DFT results

* clean (0001) surface of ruthenium, reaction Ti(NMe2)4 → Ti(NMe2)3* + NMe2* (Ti(NMe2)4 = tetrakis(dimethylamido)titanium) at a full inhibitor layer of bis(dimethylamino)dimethylsilane (bound by SiMe2(NMe2)2 → SiC6H17N2* + ½ H2; 1.9 per nm²), less one molecule per cell,, 1.57 nm² of surface per supercell: optB88-vdW//r2SCAN+rVV10 (remark: not checked against measurements; the inhibitors move aside, over an unknown barrier; the top may be a constrained point on the way into the layer) ΔE_TS (vs. separated reactants) -0.16 eV, shift of the transition-state energy by the inhibitor, inhibited less uninhibited surface, each at its best site 2.12 eV
* amorphous Si3N4 with 4.3 NH2 and 4.3 NH per nm², reaction [C2H3O2]* + Hf(MeCp)2Me(OMe) → Me* + [C2H3O2]Hf(MeCp)2(OMe) (Hf(MeCp)2Me(OMe) = methoxo(methyl)bis(methylcyclopentadienyl)hafnium) at a full inhibitor layer of acetic acid (bound by AcOH + NH2* → C2H3O2* + NH3; 4.3 per nm²), 1.16 nm² cell: ωB97M-V//r2SCAN+rVV10 (remark: not checked against measurements; an unconfirmed saddle; its edge-sharing tetrahedra may be unusually reactive; one patch of a glass that a learned potential made; the slab has a lower form) ΔE_TS (vs. separated reactants) 1.75 eV, energy barrier with respect to the adsorbed state 2.73 eV
* Cu2O(100) with 5.6 bridging OH per 100 Å² (model for the native oxide on copper), reaction AlMe2(OiPr) → AlMe(OiPr)* + Me* (AlMe2(OiPr) = isopropoxodimethylaluminium), 1.43 nm² of surface per supercell: optB88-vdW//r2SCAN+rVV10 (remark: r2SCAN+rVV10 missed its lab check on barriers) ΔE_TS (vs. separated reactants) -0.58 eV
* amorphous SiO2 with 4.1 OH/nm², reaction [CH3O3S]* + MoO2Cl2 → Cl* + [CH3O3S]MoO2Cl at a full inhibitor layer of methanesulfonic acid (bound by MeSO3H + OH* → CH3SO3* + H2O; 3.4 per nm²), 1.45 nm² of surface per supercell: rev-vdW-DF2//r2SCAN+rVV10 (remark: not checked against measurements; an unconfirmed saddle; one patch of a glass that a learned potential made; the slab has a lower form) ΔE_TS (vs. separated reactants) 1.04 eV, energy barrier with respect to the adsorbed state 1.49 eV
* clean (0001) surface of cobalt, reaction Hf(NMe2)4 → C8H23HfN4* + H* (by C-H scission; Hf(NMe2)4 = tetrakis(dimethylamido)hafnium) at a full inhibitor layer of 3-hexyne (bound by hexyne → C6H9* + ½ H2; 3.4 per nm²), 1.47 nm² of surface per supercell: optB88-vdW//r2SCAN+rVV10 (remark: not checked against measurements; a higher saddle may lie on the way) ΔE_TS (vs. separated reactants) 1.33 eV, energy barrier with respect to the adsorbed state 2.29 eV
* amorphous HfO2 with 6.7 OH/nm², reaction O-H* + HfCp(NMe2)3 → O-Hf(C5H5)(NMe2)2* + HNMe2 (HfCp(NMe2)3 = (cyclopentadienyl)tris(dimethylamido)hafnium) at a full inhibitor layer of iodoethane (bound by EtI → C2H5* + I*; 1.7 per nm²), 1.19 nm² of surface per supercell: ωB97M-V//r2SCAN+rVV10 (remark: not checked against measurements; from a constrained structure, not a true saddle; one patch of a glass that a learned potential made) ΔE_TS (vs. separated reactants) -0.37 eV, energy barrier with respect to the adsorbed state 0.75 eV, shift of the transition-state energy by the inhibitor, inhibited less uninhibited surface, each at its best site 1.43 eV
* diamond(111), with one H on each top C atom, reaction C-H* + MoO2Cl2 → C-MoO2Cl* + HCl (ligand exchange on a hydrogen-ended surface), slab model with a 0.88 nm² lateral cell: HSE06-D3(BJ)//r2SCAN+rVV10 with a ωB97M-V cluster correction (remark: not checked against measurements) relative energy of the transition state (zero = separated reactants) 3.48 eV, E_a,rev (from adsorbed products) 2.35 eV
* clean (110) surface of tungsten, reaction [C5H13O2Si]* + Ru(tmm)(CO)3 → [C5H13O2Si]Ru(tmm)(CO)2* + CO (Ru(tmm)(CO)3 = tricarbonyl(trimethylenemethane)ruthenium) at a full inhibitor layer of trimethoxy(propyl)silane (bound by Si(nPr)(OMe)3 → SiC5H13O2* + CH2O* + ½ H2; 2.0 per nm²), 1.48 nm² of surface per supercell: r2SCAN+rVV10 (remark: not checked against measurements; an unconfirmed saddle) ΔE_TS (vs. separated reactants) 1.33 eV, energy barrier with respect to the adsorbed state 2.02 eV
* clean (110) surface of molybdenum, reaction MoO2(acac)2 → C10H13MoO6* + H* (by C-H scission; MoO2(acac)2 = bis(acetylacetonato)dioxomolybdenum) at a full inhibitor layer of aniline (bound by aniline → C6H6N* + ½ H2; 2.6 per nm²), less one molecule per cell,, 1.54 nm² of surface per supercell: r2SCAN+rVV10 (remark: not checked against measurements) ΔE_TS (vs. separated reactants) -4.42 eV, energy barrier with respect to the adsorbed state 1.02 eV, shift of the transition-state energy by the inhibitor, inhibited less uninhibited surface, each at its best site 2.11 eV, energy of the adsorbed products relative to the separated reactants -5.39 eV
* amorphous Al2O3 with 7.2 OH/nm², reaction MoF6 → MoF5* + F* at a full inhibitor layer of (dimethylamino)trimethylsilane (bound by SiMe3(NMe2) + H* → SiC3H9* + C2H7N; 2.7 per nm²), 1.11 nm² of surface per supercell: optB88-vdW//r2SCAN+rVV10 (remark: not checked against measurements; one patch of a glass that a learned potential made; the slab has a lower form) ΔE_TS (vs. separated reactants) 1.81 eV, energy barrier with respect to the adsorbed state 2.44 eV, shift of the transition-state energy by the inhibitor, inhibited less uninhibited surface, each at its best site 3.44 eV, energy of the adsorbed products relative to the separated reactants -0.10 eV
* phosphosilicate glass (PSG) with P:Si = 1:8 (Si32P4O74 model), reaction Si-O + HCl → Si-Cl + H-O of one molecule with one Si-O bond, one bond chosen as representative, 1.63 Å long, coordination 4 O at the attacked Si and 2 Si at the leaving O, angle at that O 156°: PBE0-D3(BJ) on r2SCAN+rVV10 geometries (remark: barely checked against measurements; the glass is a bond-switching model; probably about 0.2 eV too low, to judge by coupled cluster on molecules; the highest of 3 saddles; a higher saddle may lie on the way) E_TS (vs. free gas + empty glass) 1.83 eV, activation energy relative to the molecule's lowest-energy state next to the bond 2.28 eV
* bare Cu(111), reaction Ru(tmm)(CO)3 → Ru(CO)3* + tmm* (Ru(tmm)(CO)3 = tricarbonyl(trimethylenemethane)ruthenium) at a full inhibitor layer of aniline (bound by aniline → C6H6N* + ½ H2; 5.4 per nm²), 1.48 nm² cell: rev-vdW-DF2//r2SCAN+rVV10 (remark: not checked against measurements; a structure isn't fully relaxed; a surface atom is drawn up, over an unknown barrier; from a constrained structure, not a true saddle; its electronic state is in doubt) ΔE_TS (vs. separated reactants) 3.15 eV, energy barrier with respect to the adsorbed state 3.46 eV, shift of the transition-state energy by the inhibitor, inhibited less uninhibited surface, each at its best site 3.15 eV
* AlN(0001) with 3/4 ML NH2 and 1/4 ML NH3 on the top-layer Al atoms, reaction Ru(PhEt)(Et-chd) → Ru(PhEt)* + Et-chd (Ru(PhEt)(Et-chd) = (1-ethyl-1,4-cyclohexadiene)(ethylbenzene)ruthenium), 1.00 nm² of surface per supercell: HSE06-D3(BJ)//r2SCAN+rVV10 (remark: r2SCAN+rVV10 missed its lab check on barriers; a lower path may exist; from a constrained structure, not a true saddle; the polar slab has an unscreened field) ΔE_TS (vs. separated reactants) 1.14 eV
* hydrogenated amorphous silicon carbon nitride (SiCN:H) with 39 at.% H (model composition Si36N22C28H54), reaction Si-C + H2O → Si-OH + H-C of one molecule with one Si-C bond, avg. over 3 typical bond sites: PBE0-D3(BJ) on r2SCAN+rVV10 geometries (remark: barely checked against measurements; the glass is a bond-switching model; probably about 0.2 eV too low, to judge by coupled cluster on molecules) E_TS (vs. free gas + empty glass) 2.39 eV, activation energy relative to the molecule's lowest-energy state next to the bond 2.72 eV
* organosilicate glass (SiCOH) with two methyl groups to three Si (modelled as Si27C18O45H54), reaction Si-CH3 + HF → Si-F + CH4 of one molecule with one Si-CH3 bond, at one 1.84 Å bond picked for a low product, with the attacked Si bonded to 3 O and 1 C, and the leaving C to 3 H and 1 Si at angles of 107°, 112° and 113° to the bond: rev-vdW-DF2 on r2SCAN+rVV10 geometries (remark: barely checked against measurements; the glass is a bond-switching model; probably about 0.2 eV too low, to judge by coupled cluster on molecules) E_TS (vs. free gas + empty glass) 1.41 eV, activation energy relative to the molecule's lowest-energy state next to the bond 1.61 eV
* amorphous Si2N2O, reaction Si-O + HF → Si-F + H-O of one molecule with one Si-O bond, at one 1.64 Å bond picked as typical, with the attacked Si bonded to 1 O and 3 N, and the leaving O to 2 Si at an angle of 114° to the bond: rev-vdW-DF2 on r2SCAN+rVV10 geometries (remark: barely checked against measurements; a learned potential made the glass; probably about 0.2 eV too low, to judge by coupled cluster on molecules; the attacked bond doesn't fully break) E_TS (vs. free gas + empty glass) 1.77 eV, activation energy relative to the molecule's lowest-energy state next to the bond 1.76 eV